In2TeS [Fmmm], +1% biaxial strain in the (010) plane | SevenNet-l3i5 (machine-learned potential) | strain energy Es 0.745 meV/atom | average in-plane stress (tensile positive) 0.383 GPa
CN3Nb4 [Pmm2], +3.38% shear strain between [100] and [001] | TPSS | average DOS within approximately ±0.4 eV of the Fermi level 0.317 states/eV per atom | strain energy Es 7.871 meV/atom | shear stress τ 6.672 GPa
ScHf5 [P-62m], at 2 GPa | PBE | average DOS within approximately ±0.2 eV of the Fermi level 0.656 states/eV per atom
Hf3S4Se2, atomically thin sheet, +0.75% biaxial strain in its plane | GLLB-SC (remark: doubtful) | electron effective mass m* 0.46 mₑ
ClITl2, atomically thin sheet, +6% biaxial strain in its plane | LDA | strain energy Es 35.32 meV/atom | mean in-plane 2D stress (positive = tensile) 1.572 N/m
GeO6Si2 [C2] | GW (G₀W₀@PBE) | calculated minimum direct energy gap 8.104 eV
Al3AsSb2 [P3m1] | r2SCAN+D3(BJ)-ATM | lowest zone-center optical phonon frequency (negative if imaginary) 35.41 cm^-1
Co2RuTa [P4/mmm] | PBE | θD from elastic constants 445.8 K
HfO8Ti3 [Cm], at 20 GPa | PBE (remark: doubtful) | reciprocal of the direction-averaged inverse hole effective mass 2.225 mₑ
AuBSi [P6_3/mmc] | r²SCAN | average DOS within approximately ±0.2 eV of the Fermi level 0.143 states/eV per atom
Al2FeLaO6 [P4/mmm] | optB88-vdW | largest local spin magnetic moment μ_spin 3.886 μ_B
CN3Nb3Ta [Pmm2], -1% uniaxial strain along [001] | PBEsol | average volume per atom 10.7 A^3/atom
CsLaSi4 [Pmmm] | PBE | formation enthalpy -0.21 eV/atom
Al4AsP3 [P-43m] | PBE | reciprocal of the direction-averaged inverse hole effective mass 0.313 mₑ | Hill shear modulus 45.20 GPa | Young's modulus (Voigt–Reuss–Hill average) 113.8 GPa | second-order elastic constant C11 120.0 GPa | second-order elastic constant C12 58.05 GPa
Hg4S2SeTe [P3m1] | PBE | average volume per atom 30.4 A^3/atom
PZT 50/50 [P4mm], -3% uniaxial strain along [001] | HSE03 | calculated minimum direct energy gap 3.909 eV